First-principles data

intermetallic GdMnNiCu3 (space group Amm2, orthorhombic) / r2SCAN meta-GGA / volume 15 Å³/atom
intermetallic BaNi4 (space group P-3, trigonal) / GGA-PBEsol / crystal density 6.46 g/cm^3 / energy above the convex hull of competing phases 70 meV/atom / N(EF) 1.53 per eV per atom
BeTi(BO3)2 (space group R-3, rhombohedral) / r2SCAN meta-GGA / volume 8 Å³/atom
CaV2O6 (space group P312) / r2SCAN+U / magnetization M 0.0 μB/atom